Calculated properties

We ran r²SCAN+U+rVV10 on K2CuMnCl6 (P4/mnc) and found that its atomic volume is 23.3 Å^3/atom.
When Rb3Ag3Sb2 (R-3m) is calculated with HSE, the atomic volume is 35.0 Å^3/atom.